When a surface Si atom (bonded to 3 Ge, and to C of the adsorbate; 0.4 Å below the adsorbate-free surface's top heavy atom) beside reacted InMe3 (split into CH3In (on Ge and Si), CH3 (on Ge) and CH3 (on Si)) on clean p(2×2)-reconstructed Si$_{0.5}$Ge$_{0.5}$(100) surface with asymmetric dimers (0.82 nm⁻² coverage) is calculated with r2SCAN+rVV10 (remark: one random arrangement of the alloy; other products may be lower), the d$_{min}$(Si–Ge) is 2.39 Å, the longest Si-Ge bond distance is 2.46 Å and the silicon–carbon bond distance to the adsorbate is 1.88 Å.